tantalum tungsten selenide TaWSe4 (No. 187), W_Se^{0} center (next to 3 W), 24-site supercell by rev-vdW-DF2 => electronic density of states near the Fermi level (within about 0.4 eV) 0.516 states/eV per atom
intermetallic Th5Pb3 (No. 193), Mg_Pb center, on 1 of 12 sublattice sites by DFT (PBEsol) => electronic density of states near the Fermi level (within about 0.4 eV) 1.043 states/eV per atom
W2ReMoS6Se2, 2D slab by hybrid DFT (HSE06) => electronic density of states near the Fermi level (within about 0.4 eV) 0.185 states/eV per atom
intermetallic Mn2CoNi9 (No. 123), Fe_Mn center, on 1 of 8 sublattice sites by r2SCAN+rVV10 => electronic density of states near the Fermi level (within about 0.4 eV) 0.722 states/eV per atom, spin polarization near E_F -57.91 %, M_tot per cell 62.42 Bohr magnetons, largest atomic spin magnetic moment 3.660 Bohr magnetons
intermetallic NbVW2 (No. 216) by HISS => electronic density of states near the Fermi level (within about 0.4 eV) 0.733 states/eV per atom
In5AlN5As (No. 1), Zn_In center (site 3 of 5), on 1 of 10 sublattice sites by hybrid DFT (HSE06) => electronic density of states near the Fermi level (within about 0.4 eV) 0.029 states/eV per atom
iron aluminum silicide FeAl3Si2 (No. 108), Mn_Fe center, on 1 of 4 sublattice sites by DFT (PBEsol) => electronic density of states near the Fermi level (within about 0.4 eV) 0.278 states/eV per atom
SrCa2Mg9 (R-3m), Eu substituting for Ca, 1 in 8 by hybrid DFT (HSE06) => electronic density of states near the Fermi level (within about 0.4 eV) 0.514 states/eV per atom, spin polarization near E_F -0.57 %, M_tot per cell 8.03 Bohr magnetons, largest atomic spin magnetic moment 7.140 Bohr magnetons
intermetallic Pt7Cu (No. 225), Al_Cu center, on 1 of 4 sublattice sites by r2SCAN+SOC => electronic density of states near the Fermi level (within about 0.4 eV) 1.007 states/eV per atom
calcium iridium aluminum silicide CaIrAl4Si2 (No. 123), Ta_Ca center, on 1 of 4 sublattice sites by rMS-RPBEl => electronic density of states near the Fermi level (within about 0.4 eV) 0.330 states/eV per atom
intermetallic Mg5Ag4Zn (No. 123), V_Zn^{0} center, 40-site supercell by BEEF-vdW => electronic density of states near the Fermi level (within about 0.4 eV) 0.290 states/eV per atom
platinum silver telluride Pt3Ag3Te8 (No. 166) by HSEsol => electronic density of states near the Fermi level (within about 0.4 eV) 0.408 states/eV per atom
intermetallic AgPtAu2Al4 (No. 4) by r2SCAN+SOC => electronic density of states near the Fermi level (within about 0.4 eV) 0.169 states/eV per atom
Ba2MoWO6 (Fm-3m) by DFT (r2SCAN) => electronic density of states near the Fermi level (within about 0.4 eV) 0.195 states/eV per atom, largest atomic spin magnetic moment 1.932 Bohr magnetons
titanium tungsten nitride TiWN2 (No. 156), Ti_W^{0} center (site 1 of 2), 32-site supercell by DFT (PBEsol) => electronic density of states near the Fermi level (within about 0.4 eV) 0.545 states/eV per atom
Ta4SiSe8 (No. 216), Bi_Si center, on 1 of 4 sublattice sites by HISS => electronic density of states near the Fermi level (within about 0.4 eV) 0.432 states/eV per atom